Computed values

## InGaAlSb₂As (Cc)
HSE06 results
density: 5.125 g cm⁻³
nearest-neighbor distance averaged over all atoms: 2.570 Å
lattice constant a: 7.509 Å
cell length b: 12.99 Å
lattice parameter c: 7.460 Å
cell angle beta (conventional cell): 109.2 °

## ordered MnAs₂.₅P₁.₅ (P1)
r2SCAN results
density: 5.744 g cm⁻³
nearest-neighbor distance averaged over all atoms: 2.300 Å
lattice constant a: 5.371 Å
cell length b: 6.097 Å
lattice parameter c: 6.099 Å
mean bond length at the P site for 4-fold coordination: 2.349 Å

## MoNi₃Al₂ (P4/mmm)
r2SCAN results
density: 7.460 g cm⁻³
nearest-neighbor distance averaged over all atoms: 2.491 Å
lattice constant a: 2.735 Å
lattice parameter c: 9.701 Å
average distance from the Ni site to its first coordination shell: 2.639 Å

## Cs₂SnCl₄IBr (I4mm)
HSE06 results
density: 3.649 g cm⁻³
nearest-neighbor distance averaged over all atoms: 2.830 Å
lattice constant a: 7.921 Å
lattice parameter c: 10.64 Å
mean nearest-neighbour distance of Br: 2.599 Å
mean nearest-neighbour distance of I: 2.821 Å

## Mg₄TaNbN₆ (C2)
HSE06 results
density: 5.163 g cm⁻³
nearest-neighbor distance averaged over all atoms: 2.002 Å
lattice constant a: 9.462 Å
cell length b: 6.147 Å
lattice parameter c: 5.678 Å
cell angle beta (conventional cell): 117.6 °

## ordered Ag₂Sn₀.₇₅Ge₀.₂₅ (P1)
PBEsol results
density: 9.616 g cm⁻³
nearest-neighbor distance averaged over all atoms: 2.864 Å
lattice constant a: 5.156 Å
cell length b: 6.724 Å
lattice parameter c: 7.244 Å
mean bond length at the Sn site for 12-fold coordination: 3.001 Å

## V₂NbMoSi₄ (Pmm2)
PBEsol results
density: 5.990 g cm⁻³
nearest-neighbor distance averaged over all atoms: 2.542 Å
lattice constant a: 3.052 Å
cell length b: 7.781 Å
lattice parameter c: 4.705 Å
average of the 12 shortest interatomic distances from the Nb site: 2.749 Å

## KAlO₂ (P6₃/mmc)
r2SCAN results
density: 3.660 g cm⁻³
nearest-neighbor distance averaged over all atoms: 2.125 Å
lattice constant a: 2.933 Å
lattice parameter c: 11.95 Å
average of the 6 shortest interatomic distances from the Al site: 1.958 Å

## CaAl₂O₄ (Fd3̄m)
r2SCAN results
density: 3.486 g cm⁻³
nearest-neighbor distance averaged over all atoms: 1.979 Å
lattice constant a: 8.445 Å
average of the 6 shortest interatomic distances from the Al site: 1.954 Å
experiment: CaAl2O4 (phase not stated): density = 2.981 g/cm³ (298 K, monoclinic)

## Li2Ga2STe3 (C2)
r2SCAN results
density: 4.333 g cm⁻³
nearest-neighbor distance averaged over all atoms: 2.463 Å
lattice constant a: 12.77 Å
cell length b: 6.258 Å
lattice parameter c: 6.104 Å
cell angle beta (conventional cell): 116.7 °

## PdGeSi (I4mm)
r2SCAN results
density: 7.270 g cm⁻³
nearest-neighbor distance averaged over all atoms: 2.650 Å
lattice constant a: 2.880 Å
lattice parameter c: 11.40 Å
average of the 14 shortest interatomic distances from the Pd site: 2.922 Å

## KTiF₂BrCl (I4/mmm)
r2SCAN results
density: 3.017 g cm⁻³
nearest-neighbor distance averaged over all atoms: 2.362 Å
lattice constant a: 5.556 Å
lattice parameter c: 17.14 Å
mean nearest-neighbour distance of Cl: 2.443 Å
mean nearest-neighbour distance of Br: 2.585 Å

## NbCd3 (Pm-3m)
r2SCAN results
density: 9.166 g cm⁻³
nearest-neighbor distance averaged over all atoms: 3.020 Å
lattice constant a: 4.271 Å
average of the 12 shortest interatomic distances from the Cd site: 3.020 Å
experiment: a = 4.215 Å (ordered Cu3Au type)

## Ni2C (P-62m)
r2SCAN results
density: 8.386 g cm⁻³
lattice constant a: 5.238 Å
lattice parameter c: 3.236 Å
average of the 9 shortest interatomic distances from the C site: 2.152 Å

## Fr4BiAsP4 (Fmm2)
HSE06 results
density: 5.114 g cm⁻³
nearest-neighbor distance averaged over all atoms: 2.857 Å
lattice constant a: 10.13 Å
cell length b: 10.62 Å
lattice parameter c: 15.70 Å
mean bond length at the As site for 2-fold coordination: 2.267 Å

## Hf3MoN (Pm-3m)
r2SCAN results
density: 12.59 g cm⁻³
nearest-neighbor distance averaged over all atoms: 2.382 Å
lattice constant a: 4.400 Å
average of the 12 shortest interatomic distances from the Mo site: 3.111 Å

## La2SbTe (R3m)
r2SCAN results
density: 6.209 g cm⁻³
nearest-neighbor distance averaged over all atoms: 3.235 Å
lattice constant a: 4.513 Å
lattice parameter c: 23.97 Å
average of the 6 shortest interatomic distances from the La site: 3.285 Å

## BaZn (R3̄m)
r2SCAN results
density: 4.169 g cm⁻³
nearest-neighbor distance averaged over all atoms: 3.057 Å
lattice constant a: 4.679 Å
lattice parameter c: 25.55 Å
minimum pair distance r_min around Zn sites: 2.701 Å

## TaAgPtNi (I4̄m2)
r2SCAN results
density: 15.18 g cm⁻³
nearest-neighbor distance averaged over all atoms: 2.700 Å
lattice constant a: 3.819 Å
lattice parameter c: 8.139 Å
average of the 12 shortest interatomic distances from the Ag site: 2.760 Å

## BaAgAl (P4/nmm)
r2SCAN results
density: 5.060 g cm⁻³
nearest-neighbor distance averaged over all atoms: 2.961 Å
lattice constant a: 4.752 Å
lattice parameter c: 7.911 Å
average of the 4 shortest interatomic distances from the Al site: 2.694 Å

## Sb₃GaSeS₃Te₂ (Cm)
rVV10 results
density: 5.125 g cm⁻³
nearest-neighbor distance averaged over all atoms: 2.655 Å
lattice constant a: 19.53 Å
cell length b: 4.084 Å
lattice parameter c: 7.039 Å
cell angle beta (conventional cell): 92.79 °

## Cu₂NiSiS₃Te (Cm)
r2SCAN results
density: 4.748 g cm⁻³
nearest-neighbor distance averaged over all atoms: 2.248 Å
lattice constant a: 7.580 Å
cell length b: 7.630 Å
lattice parameter c: 6.464 Å
cell angle beta (conventional cell): 125.0 °

## TiAuCuZn (F4̄3m)
r2SCAN results
density: 10.54 g cm⁻³
nearest-neighbor distance averaged over all atoms: 2.674 Å
lattice constant a: 6.175 Å
average of the 8 shortest interatomic distances from the Ti site: 2.674 Å

## CsMgH₂F (P4/mmm)
r2SCAN results
density: 3.913 g cm⁻³
nearest-neighbor distance averaged over all atoms: 2.283 Å
lattice constant a: 4.253 Å
lattice parameter c: 4.181 Å
average of the 6 shortest interatomic distances from the Mg site: 2.115 Å

## Ru₂TiAl₃ (Amm2)
r2SCAN results
density: 6.430 g cm⁻³
nearest-neighbor distance averaged over all atoms: 2.590 Å
lattice constant a: 4.393 Å
cell length b: 4.412 Å
lattice parameter c: 8.818 Å
mean bond length at the Al site for 14-fold coordination: 2.831 Å

## RbCu₂AgTeSe (Cm)
HSE06 results
density: 4.456 g cm⁻³
nearest-neighbor distance averaged over all atoms: 2.584 Å
lattice constant a: 10.09 Å
cell length b: 5.517 Å
lattice parameter c: 7.059 Å
cell angle beta (conventional cell): 91.97 °

## Hf₂Ir (P4/mmm)
PBEsol results
density: 16.49 g cm⁻³
nearest-neighbor distance averaged over all atoms: 2.845 Å
lattice constant a: 3.286 Å
lattice parameter c: 10.24 Å
average of the 8 shortest interatomic distances from the Ir site: 2.806 Å

## Ti₂IrAg (P4/mmm)
r2SCAN results
density: 10.39 g cm⁻³
nearest-neighbor distance averaged over all atoms: 2.743 Å
lattice constant a: 4.598 Å
lattice parameter c: 2.992 Å
average of the 8 shortest interatomic distances from the Ti site: 2.743 Å

## ClI (P2₁/c)
r2SCAN+D3(BJ) results
density: 3.455 g cm⁻³
nearest-neighbor distance averaged over all atoms: 2.392 Å
lattice constant a: 7.770 Å
cell length b: 5.566 Å
lattice parameter c: 7.806 Å
cell angle beta (conventional cell): 112.4 °
experiment: ClI (α, P21/c): density = 3.85 g/cm³ (273 K)

## Ta₃W₂Ti (P3m1)
r2SCAN results
density: 15.64 g cm⁻³
nearest-neighbor distance averaged over all atoms: 2.773 Å
lattice constant a: 4.578 Å
lattice parameter c: 5.607 Å
average of the 8 shortest interatomic distances from the Ti site: 2.814 Å

## Cd₂HgSeTe₂ (Cm)
r2SCAN results
density: 6.348 g cm⁻³
nearest-neighbor distance averaged over all atoms: 2.726 Å
lattice constant a: 15.06 Å
cell length b: 4.552 Å
lattice parameter c: 6.404 Å
cell angle beta (conventional cell): 115.2 °

## YZnAs (P6̄m2)
r2SCAN results
density: 6.364 g cm⁻³
nearest-neighbor distance averaged over all atoms: 2.653 Å
lattice constant a: 4.193 Å
lattice parameter c: 3.928 Å
average of the 3 shortest interatomic distances from the Zn site: 2.421 Å